Calculated properties

| compound | space group | system | functional | remark | result |
|---|---|---|---|---|---|
| Ca2PtPd | Fm-3m | - | vdW-DF3-opt2 | - | average DOS within approximately ±0.4 eV of the Fermi level 0.271 states/eV per atom |
| RuO2 (ruthenium(IV) oxide) | P42/mnm | - | optB88-vdW | - | average DOS within approximately ±0.4 eV of the Fermi level 0.711 states/eV per atom |
| Sr3Zn11 | C2/m | O_i⁰ center, supercell size: 28 atoms | HSE06 | - | average DOS within approximately ±0.4 eV of the Fermi level 0.293 states/eV per atom |
| HgLaPd | P31m | V_Hg⁰ center, supercell size: 27 atoms | PBEsol | - | average DOS within approximately ±0.4 eV of the Fermi level 0.693 states/eV per atom |
| Si3Ti2 | Fmmm | H_i⁰ center, supercell size: 30 atoms | r2SCAN | - | average DOS within approximately ±0.4 eV of the Fermi level 0.336 states/eV per atom |
| Ag3Al5 | P3m1 | - | HSE06 | doubtful: the k-mesh, or the interpolation on it, may be too coarse | average DOS within approximately ±0.4 eV of the Fermi level 0.293 states/eV per atom |
| AlOY3 | Pm-3m | - | BEEF-vdW | - | average DOS within approximately ±0.4 eV of the Fermi level 0.598 states/eV per atom |
| NbW6Mo | P4/mmm | Sc substituting for Nb, 1 in 4 | vdW-DF2 | - | average DOS within approximately ±0.4 eV of the Fermi level 0.447 states/eV per atom |
| AuRhV3 | I4mm | Mn_Rh center, 1/5 substitution | r2SCAN | doubtful | average DOS within approximately ±0.4 eV of the Fermi level 0.835 states/eV per atom; near-E_F spin polarization -4.12 %; total spin moment per cell 4.545 Bohr magnetons; maximum spin magnetic moment on a single atom 3.863 Bohr magnetons |
| Mo5V3 | P4/mmm | - | r2SCAN | - | average DOS within approximately ±0.4 eV of the Fermi level 0.604 states/eV per atom |
| Tl2TcF6 | P-3m1 | Pb substituting for Tl, 1 in 6 | LAK | doubtful: the average over energy may be far from the value at the Fermi level itself, and can even change the other way | average DOS within approximately ±0.4 eV of the Fermi level 0.914 states/eV per atom |
| Al2Ir2NiZnZr3 | Cm | Ta_Zr center (site 1 of 2), 1/9 substitution | r2SCAN | - | average DOS within approximately ±0.4 eV of the Fermi level 0.508 states/eV per atom |
| Fe2GaTi | Fm-3m | V_Fe⁰ center, supercell size: 32 atoms | PBEsol | - | average DOS within approximately ±0.4 eV of the Fermi level 0.928 states/eV per atom; near-E_F spin polarization -44.78 %; maximum spin magnetic moment on a single atom 1.595 Bohr magnetons |
| VCo5Zn2 | I4/mmm | neutral Co vacancy (next to 6 Co, 2 V and 4 Zn), 32-atom cell | PBEsol | - | average DOS within approximately ±0.4 eV of the Fermi level 1.167 states/eV per atom; near-E_F spin polarization -7.77 %; total spin moment per cell 3.144 Bohr magnetons; maximum spin magnetic moment on a single atom 0.373 Bohr magnetons |
| 9R-BaRuO3 | R-3m | Pt substituting for Ru (site 1 of 2), 1 in 6 | r2SCAN+SOC | - | average DOS within approximately ±0.4 eV of the Fermi level 0.553 states/eV per atom |
| Heusler GaRu2V | - | Mn_Ru center, 1/16 substitution | PBEsol | - | average DOS within approximately ±0.4 eV of the Fermi level 0.386 states/eV per atom |